Simulation summary

Calculations on AgY2LiS4 (P2/m, no. 10) with r2SCAN shifted to the HSE06 gap yield an index of refraction for 589 nm light polarized perpendicular to the bc-plane of 2.47, a real part of the refractive index for E ∥ b at 589 nm of 2.58 and a refractive index along the c axis at 589 nm of 2.58.
Calculations on MoVCsF6 (Imma, no. 74) with r2SCAN+U shifted to the HSE06 gap yield a RI at 589 nm (along a) of 1.58, a real part of the refractive index for E ∥ b at 589 nm of 1.55 and a refractive index along the c axis at 589 nm of 1.58.
With r2SCAN shifted to the HSE06 gap, we obtain for Hg2Rb3F9 (P-3m1, no. 164) a refractive index at 589 nm (E ⊥ c) of 0.39 and a refractive index along the c axis at 589 nm of 0.55.
With r2SCAN+rVV10 shifted to the HSE06 gap, we obtain for C4H9CaCl2N3O11 (P-1) a 589 nm refractive index along an indicatrix axis inclined at 27° to a of 1.55, a refractive index at 46° from [001] at a wavelength of 589 nm of 1.69 and a refractive index at 589 nm in a direction 28° from the b axis of 1.80.
With r2SCAN shifted to the HSE06 gap, we obtain for Li4PoO5 (P-1, no. 2) a refractive index at 589 nm in a direction 39° from the b axis of 2.01, a refractive index at 50° from [001] at a wavelength of 589 nm of 2.05 and a 589 nm refractive index along an indicatrix axis inclined at 36° to a of 2.07.
Calculations on InFeAc2O6 (C2/m, no. 12) with r2SCAN+U shifted to the HSE06 gap yield a 589 nm refractive index along an indicatrix axis inclined at 36° to a of 2.15, a refractive index at 589 nm in a direction 27° from the b axis of 2.15 and a refractive index at 10° from [001] at a wavelength of 589 nm of 2.18.
With r2SCAN+rVV10 shifted to the HSE06 gap, we obtain for NpRbBr6 (C2/m, no. 12) a refractive index (589 nm, nearly ⊥ ab plane) of 2.32, a 589 nm refractive index along an indicatrix axis inclined at 4° to a of 2.42 and a real part of the refractive index for E ∥ b at 589 nm of 2.43.
With r2SCAN shifted to the HSE06 gap + SOC, we obtain for Bi2MgCa2 (Ibam, no. 72) a RI at 589 nm (along a) of 4.43, a real part of the refractive index for E ∥ b at 589 nm of 4.04 and a refractive index along the c axis at 589 nm of 4.17.
Calculations on Ti4K4OBr12 (C2/m, no. 12) with r2SCAN+U+rVV10 shifted to the HSE06 gap yield a 589 nm refractive index along an indicatrix axis inclined at 11° to a of 2.62, a real part of the refractive index for E ∥ b at 589 nm of 1.87 and a refractive index at 56° from [001] at a wavelength of 589 nm of 1.99.
With r2SCAN+rVV10 shifted to the HSE06 gap, we obtain for C15H13ClO4 (P-1, no. 2) a 589 nm refractive index along an indicatrix axis inclined at 23° to a of 1.58, a refractive index at 13° from [001] at a wavelength of 589 nm of 1.89 and a refractive index at 589 nm in a direction 45° from the b axis of 2.14.
Calculations on TiMnCsBr6 (C2, no. 5) with r2SCAN+U+rVV10 shifted to the HSE06 gap yield a refractive index at 27° from [001] at a wavelength of 589 nm of 1.83, a 589 nm refractive index along an indicatrix axis inclined at 28° to a of 1.86 and a real part of the refractive index for E ∥ b at 589 nm of 1.87.
With r2SCAN+U shifted to the HSE06 gap, we obtain for BaCoF4 (Cc) a real part of the refractive index for E ∥ b at 589 nm of 1.54, a refractive index along the c axis at 589 nm of 1.56 and a RI at 589 nm (along a) of 1.57.
With r2SCAN+rVV10 shifted to the HSE06 gap, we obtain for BaLi3Sb2 (C2/m, no. 12) a real part of the refractive index for E ∥ b at 589 nm of 3.23, a 589 nm refractive index along an indicatrix axis inclined at 51° to a of 3.51 and a refractive index at 26° from [001] at a wavelength of 589 nm of 3.72.
Calculations on ScCuBaTe3 (Cmcm, no. 63) with r2SCAN+rVV10 shifted to the HSE06 gap yield a RI at 589 nm (along a) of 3.63, a real part of the refractive index for E ∥ b at 589 nm of 3.26 and a refractive index along the c axis at 589 nm of 4.07.
With r2SCAN+rVV10 shifted to the HSE06 gap, we obtain for UP2S7 (Fddd, no. 70) a RI at 589 nm (along a) of 2.28, a real part of the refractive index for E ∥ b at 589 nm of 2.31 and a refractive index along the c axis at 589 nm of 2.39.
Calculations on C8H12N6O7 (P21, no. 4) with r2SCAN+rVV10 shifted to the HSE06 gap yield an index of refraction for 589 nm light polarized perpendicular to the bc-plane of 1.68, a real part of the refractive index for E ∥ b at 589 nm of 1.72 and a refractive index along the c axis at 589 nm of 1.89.